First-principles data

Compound	System	Functional	Remark	Shortest Ru-Si distance from the solute [Å]	Shortest Ru-Co distance from the solute [Å]	Atoms-in-molecules (AIM) charge of the Ru solute atom [e]	Atomic magnetic moment of the Ru solute, Hirshfeld partitioning [μ_B]	Volume of the Voronoi polyhedron around the Ru solute [Å³]
Ru substituting for Co at the coincidence interface of B20 CoSi(001) with O-terminated α-quartz SiO2(0001)	most stable site, one solute atom per 1.54 nm², matched at 8:7 surface cells, rotated by 0°, SiO2 strained by 2.9% and 1.8%	DFT (r2SCAN)	an idealized interface, with no sites tried inside the SiO2; the partner has distorted; r2SCAN probably overstates its magnetism; the host has moments that may be an artifact; the interface was relaxed in a higher electronic state	2.43	2.67	-0.77	0.02	12.2